First-principles data

## MnTaTi4 [#12]
PET-OMat-S (machine-learned potential) results
remark: without LO-TO splitting
highest phonon wavenumber at q = 0 (without LO–TO splitting): 276 cm-1

## CaSiSr [#216]
r2SCAN results
formation energy: -0.48 eV atom⁻¹

## CdI2 (cadmium diiodide), silver dopant on a cadmium site in a sheet, 1 in 16
PBEsol results
total magnetization of the cell: 1 μ_B
largest on-site spin moment: 0.177 μ_B

## Ra2TeH2 [I4/mmm], (101) surface, 4.2 Å film
TPSS results
electron affinity (EA): 1.02 eV

## NbVInC [P-3m1]
PET-OMAD-S (machine-learned potential) results
c44: 95.42 GPa
Poisson's ratio (Voigt–Reuss–Hill average): 0.249

## Pt4Rh [#166], (10-11) slab, 9.5 Å film
LDA results
remark: doubtful: it includes the strain energy of another functional's geometry
γ_surf: 2.73 J/m²

## Ba2Ge6Sr [#71]
r2SCAN results
density of states within about 0.4 eV of the Fermi energy: 0.305 states/eV per atom

## Al3IrTa2 [#194], (10-10) slab, 8.9 Å film
HSE06 results
density of states within about 0.2 eV of the Fermi energy: 0.311 states/eV per atom

## Cd2Hg2MgS5 [#44]
PBEsol results
harmonic mean of the directional hole effective masses: 0.255 m_0
Voigt–Reuss–Hill shear modulus: 16.90 GPa
aggregate Young's modulus Y (VRH): 46.34 GPa
Poisson's ratio (Voigt–Reuss–Hill average): 0.371
aggregate compressional wave velocity V_P: 3.876 km/s

## HfS3 (hafnium trisulphide) [#11], magnesium dopant on a hafnium site, 12.5% Mg
HSE06+D3 results
a-axis lattice constant: 5.089 Å
b-axis length: 3.604 Å
c lattice constant: 9.193 Å

## C3Hf4N3Nb2 [#10], neutral hafnium vacancy (site 2 of 2), 24-atom cell
r2SCAN results
mean outward relaxation of the nearest neighbours around the defect: 0.088 Å
maximum host-atom displacement: 0.194 Å

## GaP (gallium monophosphide) [#136], (001) slab, 3.8 Å film
HSE12 results
electron affinity (EA): 3.28 eV
experiment: GaP (cubic, F-43m): electron affinity = 4 eV

## O7V2Y2 [#12]
optPBE-vdW results
largest on-site spin moment: 0.946 μ_B

## stannite Cu2HgSiTe4 [#121]
PBEsol results
calculated electronic band gap: 0.00 eV

## Ba6GaGeIn4Mg6 [#189]
PET-MAD-S 1.6 (machine-learned potential) results
elastic Debye temperature θ_D: 181.5 K

## Cu4Ga3O8Sc [#10], cadmium dopant on a gallium site (site 3 of 3), 1 in 6
AK13 results
calculated largest gap near E_F: 1.725 eV
calculated energy gap between occupied and unoccupied states: 0.000 eV

## CuPdV3 [#107]
HSE06 results
remark: doubtful: it includes the strain energy of another functional's geometry
formation energy: -0.14 eV atom⁻¹

## Ge2Pt3SiTi3 [#44], (100) slab, 8.3 Å film
r2SCAN results
average distance from each atom to its closest neighbor: 2.492 Å
film thickness (nucleus to nucleus): 6.402 Å
min. internuclear distance: 2.401 Å

## Sc3Ag3Te4Se2 [C2/m]
PBEsol results
volume per atom: 23.7 Å³/atom

## Pt2SSe7Ti2 [#156], tellurium dopant on a selenium site (site 6 of 7), 1 in 21
rev-vdW-DF2 results
density of states within about 0.4 eV of the Fermi energy: 0.344 states/eV per atom

## Mg5Rh4Ga2 [P-1]
PBEsol results
elastic Debye temperature θ_D: 344.2 K

## Br6Cs2Ge [#225], (110) slab, 11.3 Å film
PBEsol results
electron affinity (EA): 5.36 eV

## VZn7 [#225], neutral zinc antisite on the vanadium site, 32-atom cell
HISS results
remark: doubtful
total magnetization of the cell: 8.905 μ_B

## Hf5TiTe6 [P-62m]
HSE06 results
formation energy: -0.81 eV atom⁻¹